* O7P2RbV (P21/c, monoclinic): r²SCAN+U G 42 GPa, Young's modulus E 103 GPa
* O4Pb2Tc (P42/mbc, tetragonal): r2SCAN meta-GGA G 14 GPa, Young's modulus E 38 GPa
* Nb5O7 (Pmm2, orthorhombic): r2SCAN meta-GGA G 101 GPa, Young's modulus E 262 GPa
* Co2O5V (C2/m, monoclinic): r²SCAN+U G 38 GPa, Young's modulus E 99 GPa
* CrGa2TiV4 (P42/mcm, tetragonal): r2SCAN meta-GGA G 76 GPa, Young's modulus E 189 GPa
* B3Pd7 (P63mc, hexagonal): r2SCAN meta-GGA G 56 GPa, Young's modulus E 152 GPa
* CrTa8Nb7S8 (P4mm): r²SCAN+rVV10 G 63 GPa, Young's modulus E 158 GPa
* AlCoGeMgO6 (R-3, rhombohedral): r2SCAN meta-GGA G 137 GPa, Young's modulus E 345 GPa
* BBeTa (I41md, tetragonal): r2SCAN meta-GGA G 237 GPa, Young's modulus E 544 GPa
* B6CoScV (P2/m, monoclinic): r2SCAN meta-GGA G 193 GPa, Young's modulus E 449 GPa
* CrO4Sb (Pna21, orthorhombic): r²SCAN+U G 116 GPa, Young's modulus E 295 GPa
* As6Br2CaHg3O18 (P-1, triclinic): r²SCAN+rVV10 G 31 GPa, Young's modulus E 77 GPa
* CLiMn (P4/nmm, tetragonal): DFT (PBEsol) G 58 GPa, Young's modulus E 152 GPa
* O2P (Pmn21, orthorhombic): r²SCAN+rVV10 G 25.6 GPa, Young's modulus E 65 GPa
* BiBr2Cs (P4/mmm, tetragonal): r2SCAN meta-GGA G 9 GPa, Young's modulus E 23 GPa
* CeVO4 (P2/c): r2SCAN meta-GGA G 57 GPa, Young's modulus E 152 GPa
* Fe10Sn5Ta2Ti3 (I4/mmm, tetragonal): r2SCAN meta-GGA G 85 GPa, Young's modulus E 213 GPa
* WMnB (Cmcm): r2SCAN meta-GGA G 148 GPa, Young's modulus E 354 GPa
* LiBiSe2 (P3m1): r²SCAN+rVV10 G 11 GPa, Young's modulus E 31 GPa
* Fe3GeTa2 (P63/mmc, hexagonal): r2SCAN meta-GGA G 105 GPa, Young's modulus E 266 GPa
* CN2V3 (P63/mmc, hexagonal): r2SCAN meta-GGA G 234 GPa, Young's modulus E 569 GPa
* BeMgN3P (Cc, monoclinic): r2SCAN meta-GGA G 113 GPa, Young's modulus E 282 GPa
* CuNi2Pd3 (P-3m1, trigonal): r2SCAN meta-GGA G 70 GPa, Young's modulus E 186 GPa
* zinc-blende BN: r2SCAN meta-GGA G 402 GPa, Young's modulus E 897 GPa; vs observed: shear modulus = 409 GPa (cubic), Young's modulus = 833 GPa (zincblende)
* CrO5P (P4/n, tetragonal): r²SCAN+U G 34 GPa, Young's modulus E 80 GPa
* SiTc2W (Fm-3m, cubic): r2SCAN meta-GGA G 124 GPa, Young's modulus E 329 GPa
* B2Co4TaW (P21/m, monoclinic): r2SCAN meta-GGA G 147 GPa, Young's modulus E 375 GPa
* CdSb2Sn (Pmma, orthorhombic): r²SCAN+rVV10 G 16 GPa, Young's modulus E 44 GPa
* GePd2V (P63/mmc, hexagonal): r2SCAN meta-GGA G 45 GPa, Young's modulus E 123 GPa
* CuFeO5Sc2 (Pna21, orthorhombic): r²SCAN+U G 68 GPa, Young's modulus E 177 GPa
* A-site-ordered perovskite Cu3Fe4O12Sm: r²SCAN+U G 104 GPa, Young's modulus E 268 GPa
* InLi4Pm2Tl (P4/mmm, tetragonal): r²SCAN+rVV10 G 36.2 GPa, Young's modulus E 86 GPa